Computed values

| formula | case | theory | remark | highest harmonic vibrational frequency of H [1/cm] | net Bader charge of H [e] |
|---|---|---|---|---|---|
| O vacancy filled by one H in amorphous InGaZnO4 | In-bound H in charge state -1, bond length 1.79 Å, min. H···O separation 2.63 Å | r²SCAN | a learned potential made the glass; this method's wavenumbers just missed their lab check | 1520 | -0.45 |